| Compound | Space group | Functional | Result |
|---|---|---|---|
| TmCuIn | P-62m | DFT-r2SCAN | mean Tm Bader volume 16.5 Å³; mean Cu Bader volume 19.8 Å³; mean In Bader volume 23.9 Å³ |
| Pd2Pt2Cu5 | P-1 | DFT-r2SCAN | mean Pd Bader volume 14.8 Å³; mean Pt Bader volume 17.5 Å³; mean Cu Bader volume 10.9 Å³ |
| Sr2Ag3Ga | Fmmm | DFT-r2SCAN | mean Sr Bader volume 20.6 Å³; mean Ag Bader volume 30.1 Å³; mean Ga Bader volume 27.4 Å³ |
| Ca2Ir2In | C2/c | DFT-r2SCAN | mean Ca Bader volume 14.0 Å³; mean Ir Bader volume 30.1 Å³; mean In Bader volume 23.8 Å³ |
| NbV2Sb | Ama2 | DFT-r2SCAN | mean Nb Bader volume 16.4 Å³; mean V Bader volume 12.5 Å³; mean Sb Bader volume 22.9 Å³ |
| VAu3 | P4/mmm | DFT-r2SCAN | mean V Bader volume 10.7 Å³; mean Au Bader volume 18.9 Å³ |
| RbGdFeO3 | P2_1/m | r2SCAN+U | mean Rb Bader volume 27.1 Å³; mean Gd Bader volume 15.1 Å³; mean Fe Bader volume 11.0 Å³; mean O Bader volume 17.8 Å³ |
| Na4CuIn3O8 | C2/m | DFT-r2SCAN | mean Na Bader volume 8.1 Å³; mean Cu Bader volume 9.2 Å³; mean In Bader volume 11.9 Å³; mean O Bader volume 14.6 Å³ |
| Zr2PdPtCu2In2 | P-4m2 | DFT-r2SCAN | mean Zr Bader volume 13.8 Å³; mean Pd Bader volume 20.5 Å³; mean Pt Bader volume 23.2 Å³; mean Cu Bader volume 15.2 Å³; mean In Bader volume 17.8 Å³ |
| Zr2Cu5Al | Pbam | DFT-r2SCAN | mean Zr Bader volume 14.9 Å³; mean Cu Bader volume 16.0 Å³; mean Al Bader volume 7.9 Å³ |
| Li2HP3O9 | P1 | DFT-r2SCAN | mean Li Bader volume 3.3 Å³; mean H Bader volume 1.1 Å³; mean P Bader volume 2.8 Å³; mean O Bader volume 15.3 Å³ |
| Fr3VOF5 | I4mm | r2SCAN+U | mean Fr Bader volume 39.0 Å³; mean V Bader volume 6.9 Å³; mean O Bader volume 17.5 Å³; mean F Bader volume 15.8 Å³ |
| Y3Zn4Ga2 | C2/m | DFT-r2SCAN | mean Y Bader volume 16.4 Å³; mean Zn Bader volume 20.7 Å³; mean Ga Bader volume 24.2 Å³ |
| RhCu7 | Fm-3m | DFT-r2SCAN | mean Rh Bader volume 15.4 Å³; mean Cu Bader volume 11.3 Å³ |
| ZnNbO3F | C2/m | DFT-r2SCAN | mean Zn Bader volume 9.7 Å³; mean Nb Bader volume 9.7 Å³; mean O Bader volume 15.5 Å³; mean F Bader volume 13.0 Å³ |
| CaB4Se7 | Pmn2_1 | DFT-r2SCAN | mean Ca Bader volume 16.0 Å³; mean B Bader volume 6.9 Å³; mean Se Bader volume 26.8 Å³ |
| Y2CuAu4Ga3 | P-4m2 | DFT-r2SCAN | mean Y Bader volume 16.6 Å³; mean Cu Bader volume 14.4 Å³; mean Au Bader volume 24.9 Å³; mean Ga Bader volume 15.3 Å³ |
| Sr2Ag3In | Cm | DFT-r2SCAN | mean Sr Bader volume 20.9 Å³; mean Ag Bader volume 29.0 Å³; mean In Bader volume 30.7 Å³ |
| tetragonal Sr8Fe8O23 | - | r2SCAN+U | mean Sr Bader volume 15.2 Å³; mean Fe Bader volume 7.2 Å³; mean O Bader volume 12.2 Å³ |
| TlPaCl5 | C2/c | r2SCAN+rVV10 | mean Tl Bader volume 32.4 Å³; mean Pa Bader volume 19.9 Å³; mean Cl Bader volume 32.1 Å³ |
| RhPt2Zn5 | I4/mmm | DFT-r2SCAN | mean Rh Bader volume 18.1 Å³; mean Pt Bader volume 17.8 Å³; mean Zn Bader volume 11.5 Å³ |
| Ba2SnO2Se2 | I4/mmm | DFT-r2SCAN | mean Ba Bader volume 24.1 Å³; mean Sn Bader volume 13.0 Å³; mean O Bader volume 14.3 Å³; mean Se Bader volume 34.2 Å³ |
| PaCo2SiC | Cmcm | DFT-r2SCAN | mean Pa Bader volume 17.8 Å³; mean Co Bader volume 11.8 Å³; mean Si Bader volume 13.3 Å³; mean C Bader volume 10.9 Å³ |
| Zr2CrFe3 | P6_3/mmc | DFT-r2SCAN | mean Zr Bader volume 14.7 Å³; mean Cr Bader volume 14.3 Å³; mean Fe Bader volume 15.5 Å³ |